Calculated properties

formula	space group	system	method	result
Ba2Ag	P-3m1	Cd substituting for Ag, 1 in 9	r²SCAN	length of lattice vector a 4.855 angstrom; unit-cell parameter c 7.823 angstrom; ⟨d⟩ from the doped site to its 6 NNs 3.446 angstrom; relative variation of the volume per atom 1.245 %
Al2Mg2S3Te2	P-3m1, #164	-	HSE06+D3	length of lattice vector a 3.928 angstrom; unit-cell parameter c 16.12 angstrom; mass per unit volume 3.499 g/cc; nearest-neighbor distance averaged over all atoms 2.419 angstrom; average spacing between adjacent layers 16.12 angstrom